First-principles data

Formula; Case; Theory; Remark; Share of the conduction band minimum on layer 2 from the bottom [%]; Share of the conduction band minimum on layer 3 from the bottom [%]
a stack of MoS2, WS2 and WS2 (bottom to top) in AbA CaC BcB stacking; sites lettered from the bottom, anions in capitals, strained to a common lattice; rev-vdW-DF2 with spin-orbit coupling; not checked against measurements; 40; 29
stack of α-In2Se3 (fourfold side down), α-In2Se3 (fourfold side up) and α-In2Se3 (fourfold side down) (bottom to top) in AbBcA BaCcB CaAbC stacking; stacking order: bottom → top, anions: uppercase; rev-vdW-DF2 with spin-orbit coupling; not checked against measurements; 41; 40
a stack of MoSe2, WSe2 and MoSe2 (bottom to top) in AbA BcB CaC stacking; sites lettered from the bottom, anions in capitals, strained to a common lattice; r²SCAN+rVV10; not checked against measurements; 0.00; 0.00
AbA/CaC/AcA-stacked 3-layer WS2; stacking order: bottom → top, anions: uppercase; HSE06 on r²SCAN+rVV10 geometries; not checked against measurements; 100; 0.00